First-principles data

ωB97M-V//r2SCAN+rVV10 predicts that the reaction O-H* + HfCl4 → O-HfCl3* + HCl at a full inhibitor layer of butyl(dimethylamino)dimethylsilane (bound by SiMe2(nBu)(NMe2) + H* → SiC6H15* + C2H7N; 2.5 per nm²) on amorphous HfO2 with 6.7 OH/nm² (1.19 nm² supercell) (remark: not checked against measurements; one patch of a glass that a learned potential made; other bonds change too) has a reaction energy (from the separated reactants to the adsorbed products) of 0.02 eV.